Computed values

crystal, space group, case, theory, remark, result, expt.
ZrVC2, R-3m, on the lattice of ZrTaC2, MS2, -, "near-Fermi-level density of states (DOS, window half-width ≈ 0.2 eV) 0.484 states/eV per atom; mean Fermi speed 3.836 10⁵ m/s", -
InPb₂NbO₆, P4/mmm, -, HSE06@PBE, -, calculated energy gap 2.82 eV, -
PtAg3, Pm-3m, -, DFT (PBEsol), -, incompressibility 153 GPa, -
La₂Ru₃Fe₃Si₄, P2/m, -, DFT (PBEsol), -, ΔH_f -0.58 eV per atom, -
ScB₂N₃, P3m1, -, DFT-LDA, doubtful: it includes the strain energy of another functional's geometry, ΔH_f -1.05 eV per atom, -
ordered Ta₁.₅Nb₁.₅C₂, P3m1, -, r2SCAN meta-GGA, -, density 10.82 g/cm³; nearest-neighbor distance averaged over all atoms 2.178 Å; cell parameter a 3.162 Å; lattice parameter c 15.40 Å; mean first-shell distance at the Ta site 2.233 Å, -
YMn₆Sn₆ (Y166), P6/mmm, at the lattice parameters of ZrMn₆Sn₆, DFT (PBEsol), -, nearest-neighbor distance averaged over all atoms 2.707 Å; average of the 20 shortest interatomic distances from the Y site 3.284 Å, -
Ti2Fe4SnC, P4/mmm, -, r2SCAN meta-GGA, -, calculated energy gap 0.00 eV, -
tetragonal germania, -, "under uniaxial strain of +1.5% in the [001] direction, other dimensions fixed", HSE06@PBE, -, calculated energy gap 3.13 eV, "unstrained GeO2 (rutile, P42/mnm): band gap = 4.68 eV"
ordered Ga₀.₇₅Al₀.₂₅P₀.₂₅As₀.₇₅, Cm, -, PBEsol+D3, -, directionally averaged hole effective mass (harmonic mean) 0.153 mₑ, -
ordered Ba₀.₅Ca₀.₅ZrO₃, Pmm2, -, MACE-MPA-0 (machine-learned potential), -, incompressibility 129 GPa, -
SnHgTeSe, -, "isolated sheet, +1.5% in-plane uniaxial strain perpendicular to the shortest lattice vector", DFT (PBE), "doubtful: the k-mesh, or the interpolation on it, may be too coarse", "near-Fermi-level density of states (DOS, window half-width ≈ 0.2 eV) 0.352 states/eV per atom", -
SnPt2Se6, -, sheet, HSE06 hybrid DFT, -, E_vac − E_VBM 6.04 eV, -
WTaS₃Te, P3m1, at the lattice parameters of WReS₃Te, PBE+D3(BJ), -, "near-Fermi-level density of states (DOS, window half-width ≈ 0.2 eV) 0.428 states/eV per atom", -
CdZnF4, Cmmm, -, DFT (PBEsol), -, cell parameter a 6.953 Å; lattice constant b 6.997 Å; lattice parameter c 3.290 Å; density 5.266 g/cm³; nearest-neighbor distance averaged over all atoms 2.061 Å, -
InGaZnO₄ (IGZO), R3m, "biaxial ε_∥ = -1.2%, (0001) plane", PET-OMat-S (machine-learned potential), -, E_strained − E_unstrained 2.831 meV atom⁻¹; average in-plane stress (tensile positive) -3.141 GPa, -